| compound | symmetry | theory | result |
|---|---|---|---|
| Ni5Pd | P-3m1 | DFT (PBEsol) | D(E) averaged from about 0.4 eV below to about 0.4 eV above EF 1.631 states/eV per atom; degree of spin polarisation around EF -65.97 %; maximum atom-resolved spin moment 0.754 μB |
| HfTi3V2N6 | Pmm2 | rSCAN | D(E) averaged from about 0.4 eV below to about 0.4 eV above EF 0.539 states/eV per atom |